DFT results

At the HSE06 level, CuAu-type NaBi (geometry optimized at the r²SCAN level) (remark: without dispersion, so weakly bound layers or chains may lie too far apart; the lattice has imaginary phonons at 295 K in one or more functionals) shows a product ρλ of resistivity and mean free path (constant mean free path, along a) of 9.65 ×10⁻¹⁶ Ω m², a product ρλ of resistivity and mean free path (constant mean free path, along c) of 37.4 ×10⁻¹⁶ Ω m² and a product ρλ of resistivity and mean free path (constant mean free path, from the conductivity's mean over directions) of 12.8 ×10⁻¹⁶ Ω m².

At the r2SCAN level, Na_i in amorphous Ta₃N₅ (in the +1 charge state, mean over the most stable site of each cell) (remark: a learned potential made the glass) shows a Bader charge of Na of 0.88 e and a net spin moment of 0 μB.

At the LAK level, Cu3Au-type TaIr₃ (remark: not checked against measurements) shows a Fermi surface area summed over both spins of 21.0 Å⁻², a mean Fermi velocity of 8.19 ×10⁵ m/s and a density of states at the Fermi level of 0.252 states/(eV atom).

At the r2SCAN-D4//ωB97X-D3(BJ) level, the reaction BiOF(g) + e⁻ → BiO⁺(g) + F(g) + 2e⁻ (remark: not checked against measurements) shows a thermochemical threshold energy at 0 K of 12.25 eV.

At the HSE06 on r2SCAN+rVV10 geometries level, the 180° DW on (100) in o-HfO₂ (Pca21) (tetragonal displacement pattern conserved, zero shift between polar layers, (εa, εb) = (0%, +1.5%) perpendicular to P) (remark: not checked against measurements) shows a theoretical band gap (of a single domain, on the supercell's k-mesh) of 6.08 eV, a theoretical band gap (with the walls, on the supercell's k-mesh) of 5.94 eV, a valence band edge relative to a single domain's of 0.05 eV and a conduction band edge relative to a single domain's of -0.10 eV.

According to LDA + Landauer transport, the bcc Mo(110) / about 10 Å of melt-quenched Ti2ON / bcc Mo(110) junction (the lowest in energy of 3 small samples, listed from the bottom up, close-packed rows parallel) (remark: the same calculation in r2SCAN missed its lab check on sharp joins of pure metals; a learned potential made the glass; its magnetic state is unsure) has a specific resistance of 3.71 fΩ m², a mean electron reflection probability of 81.8 % and a Landauer conductance per area of 0.2207 ×10¹⁵ S/m².

At the r2SCAN level, P substituting for Co at the Σ5 (310)[001] symmetric tilt grain boundary in fluorite CoSi2 (one solute atom per 0.89 nm²) (remark: not checked against measurements; the host has moments that may be an artifact; the fracture surfaces are metastable) shows a Rice-Wang change in the work of separation per solute atom (negative if embrittling) (solute at its most stable site on either fracture surface) of -2.34 eV, a change in the work of separation per area (solute at its most stable site on either fracture surface) of -0.42 J/m² and a free-surface segregation energy from a substitutional site in bulk CoSi2 (negative if bound) (solute at its most stable site on either fracture surface) of -2.93 eV.

According to PBEsol, TiO₂ in the rutile structure (I4̄ phase, (001) film at 50% of the coherency strain on SnO₂, ideal rutile frame with a ≤ b) (remark: not checked against measurements) has a lattice constant a of 4.681 Å, a lattice constant b of 4.681 Å, a lattice constant c of 2.912 Å and a volume per formula unit of 31.90 Å³.

According to r2SCAN+rVV10, the etch step Br2(g) → Br (on 1 Ga) + Br (on 1 N) (Br2 breaking its Br-Br bond) on bare GaN(10-10) (0.99 nm² cell) has a zero-point correction to the activation barrier (from the adsorbed state) of 0.00 eV, a zero-point correction to the transition-state energy (relative to the separated reactants) of 0.02 eV, a zero-point correction to the adsorption energy before reaction of 0.02 eV and a zero-point correction to the reaction energy (from the separated reactants to the product) of 0.02 eV.

According to optB88-vdW//PBE0-D3(BJ), the gas-phase reaction Si(CH3)3(OC(CH3)(CHC(CH3)(O))) → Hacac + Si(CH2)(CH3)2 (Hacac: acetylacetone (enol)) (remark: not checked against measurements) has a reaction enthalpy at 298 K of 251.9 kJ/mol.

According to RPBE on r2SCAN+rVV10 geometries, a single Ta atom adsorbed on unsupported monolayer h-BN with an O-substituted B vacancy (3 rim sites occupied by O) (remark: not checked against measurements; a trap on the path costs more to leave; assumes that the spin changes freely) has a barrier to pass through the sheet from where it lands of 0.67 eV.

According to HSE06, a cobalt-on-silicon substitution (CoSi) in 4H-silicon carbide (4H polytype, charge 0, spin 1/2, on the hexagonal site of Si, about Cs symmetry, nucleus: C with 3 Si at 1.87 to 1.89 Å and 1 Co at 1.93 Å, 1.93 Å from the atom with the most spin, mean of 2 alike) (remark: may be spin-contaminated) has a principal ¹³C hyperfine value (smallest in size) of -20.8 MHz, a principal ¹³C hyperfine value (middle in size) of -28.9 MHz, a principal ¹³C hyperfine value (largest in size) of -67.5 MHz and a core-polarization part of the isotropic ¹³C hyperfine coupling of 18.6 MHz.

At the rev-vdW-DF2//r2SCAN+rVV10 level, the removal of one surface atom as SiCl2(g) on Si(100)-(2×1) passivated with one H per dimer atom (two per dimer) at an adsorbed HCl coverage of 1.7 per nm² (cell area 1.18 nm²) (remark: not checked against measurements; a rebuilt layer, which a real surface needn't reach; an upper bound) shows a removal energy (at the easiest site found, with any ligands taken from the surface) of 4.58 eV.

According to DD-PBE0 on HSE06 geometries, a tin-on-silicon substitution (SnSi) in beta-silicon nitride (charge -1, spin 1/2, about Cs symmetry, nucleus: Si with 4 N at 1.69 to 1.77 Å, 3.0 Å from the atom with the most spin, mean of 2 alike) (remark: this charge is never the stable one) has a net spin on the atom (in its Voronoi cell) of 0.005 electrons.

According to HISS, interstitial C in beta-Ga2O3 (C2/m) (net spin 1 μB at charge +3 and 0 μB at charge +2, in a metastable form at charge +2) (remark: one charge is never the lowest (negative U); a lower electronic state was found; the host also self-traps holes; such values missed their lab check) has a vertical emission energy if radiative (hole capture at charge +2) of 0.49 eV and a vertical photoionization energy (hole release from charge +3) of 5.36 eV.

According to r2SCAN, an O atom (of a hydroxyl; neighbours In at 2.16 Å (which has 6 O), In at 2.16 Å (6 O), Zn at 2.39 Å (5 O); H at 0.985 Å; 0.98 Å from the defect) at interstitial H (charge +1; as a hydroxyl; nearest metals Zn at 2.2 Å, In at 2.5 Å, In at 2.6 Å, In at 2.7 Å and In at 2.9 Å) in a-InGaZnO (In:Ga:Zn = 10:1:1) (remark: such values missed their lab check; a learned potential made the glass) has a quadrupole coupling C_Q of ¹⁷O of -4.72 MHz and a field-gradient asymmetry η of 0.05.